At the r2SCAN+rVV10 level, a film of D0a Cu3Al(100) on InSe(0001) [P63/mmc] (remark: this method failed a lab check: work of separation) shows a work of separation of 0.520 J/m2.
At the r2SCAN+rVV10 level, a film of cubic FeCo(110) on rhombohedral KLaTe2(11-20) (remark: this method failed a lab check: work of separation) shows a work of separation of 1.48 J/m2.
At the r2SCAN+rVV10 level, a film of rhombohedral Al2O3(0001) on tetragonal AlInP2(100) [zincblende (110)] shows a work of separation of 1.25 J/m2, a shortest nearest-neighbor distance across the interface of 1.70 Å and an interfacial dipole energy of -1.31 eV.
At the r2SCAN+rVV10 level, a film of face-centered cubic Pt(100) on rutile-type IrO2(110) shows a work of separation of 2.40 J/m2, a shortest nearest-neighbor distance across the interface of 1.98 Å and a ΔΦ (film relative to the substrate) of -0.226 eV.
According to r2SCAN+rVV10, a film of orthorhombic CaSc2O4(001) on tetragonal MnF2(100) has a work of separation of 1.02 J/m2, a shortest nearest-neighbor distance across the interface of 2.04 Å and an interfacial dipole energy of -1.13 eV.
According to r2SCAN+rVV10, a film of monoclinic NbAs2(10-1) on hexagonal BaAgP(10-10) (remark: this method failed a lab check: work of separation) has a work of separation of 0.985 J/m2.
According to r2SCAN+rVV10, a film of rhombohedral AgScO2(01-12) on cubic CdTe(110), coincidence cell 2 has a work of separation of 0.670 J/m2, a shortest nearest-neighbor distance across the interface of 2.35 Å and an interfacial dipole energy of -0.824 eV.
At the r2SCAN+rVV10 level, a film of rhombohedral ZnPtF6(01-12) on rhombohedral Sr3P2O8(0001) shows a work of separation of 0.399 J/m2, a shortest nearest-neighbor distance across the interface of 2.57 Å and an interfacial dipole energy of 2.05 eV.
According to r2SCAN+rVV10, a film of monoclinic HfSe3(001) on hexagonal GaN(11-20) has a work of separation of 0.399 J/m2, a shortest nearest-neighbor distance across the interface of 3.04 Å and an interfacial dipole energy of -0.600 eV.
According to r2SCAN+rVV10, a film of cubic ScAs(100) on tetragonal CdGeAs2(100) (remark: this method failed a lab check: work of separation) has a work of separation of 0.648 J/m2.
According to r2SCAN+rVV10, a film of fcc Cu(111) on rhombohedral Bi2Te2Se(0001) (remark: this method failed a lab check: work of separation) has a work of separation of 1.00 J/m2.
According to r2SCAN+rVV10, a film of B3 BeTe(100) on tetragonal SrO2(001) has a work of separation of 1.52 J/m2, a shortest nearest-neighbor distance across the interface of 1.47 Å and an interfacial dipole energy of 2.39 eV.